Calculated properties

With derived from AMSET without the carriers' screening of phonons (r2SCAN's bands fitted to HSE06's, with spin-orbit coupling), and from the phonons' Boltzmann equation (r2SCAN), we obtain for marcasite-type RuSb$_{2}$ a ZT_max (n-type, T = 900 K, κ$_{ph}$ scaled from 300 K) of 0.32.

With derived from AMSET without the carriers' screening of phonons (r2SCAN's bands fitted to HSE06's, with spin-orbit coupling), and from the phonons' Boltzmann equation (r2SCAN), we obtain for WO$_{3}$ (space group Pbcm, orthorhombic) a ZT_max (n-type, T = 900 K, κ$_{ph}$ scaled from 300 K) of 0.23.

Calculations on CdTe$_{2}$ (space group Pa$\bar{3}$, cubic) (temperature: 300) with derived from AMSET without the carriers' screening of phonons (r2SCAN's bands fitted to HSE06's, with spin-orbit coupling), and from the phonons' Boltzmann equation (r2SCAN+rVV10) yield a ZT_max (n-type, T = 900 K, κ$_{ph}$ scaled from 300 K) of 2.28.

With derived from AMSET without the carriers' screening of phonons (r2SCAN's bands fitted to HSE06's, with spin-orbit coupling), and from the phonons' Boltzmann equation (r2SCAN+rVV10), we obtain for PbSn$_{3}$Se$_{4}$ (space group P2$_{1}$/m, monoclinic) a ZT_max (n-type, T = 900 K, κ$_{ph}$ scaled from 300 K) of 1.69.

Calculations on 3R-CuInO$_{2}$ with derived from AMSET without the carriers' screening of phonons (r2SCAN's bands fitted to HSE06's, with spin-orbit coupling), and from the phonons' Boltzmann equation (r2SCAN) yield a ZT_max (n-type, T = 900 K, κ$_{ph}$ scaled from 300 K) of 0.050.

With derived from AMSET without the carriers' screening of phonons (r2SCAN's bands fitted to HSE06's, with spin-orbit coupling), and from the phonons' Boltzmann equation (r2SCAN), we obtain for AcP (space group Fm-3m) (temperature: 900, bands: hse06, carriers: electrons, doping: 19) a ZT_max (n-type, T = 900 K, κ$_{ph}$ scaled from 300 K) of 0.43.

With derived from AMSET without the carriers' screening of phonons (r2SCAN's bands fitted to HSE06's, with spin-orbit coupling), and from the phonons' Boltzmann equation (r2SCAN), we obtain for CaBi$_{2}$O$_{6}$ (space group P$\bar{3}$1m, trigonal) a ZT_max (n-type, T = 900 K, κ$_{ph}$ scaled from 300 K) of 0.090.

With derived from AMSET without the carriers' screening of phonons (r2SCAN's bands fitted to HSE06's, with spin-orbit coupling), and from the phonons' Boltzmann equation (r2SCAN+rVV10), we obtain for zinc-blende BeTe (temperature: 300) a ZT_max (n-type, T = 900 K, κ$_{ph}$ scaled from 300 K) of 0.14.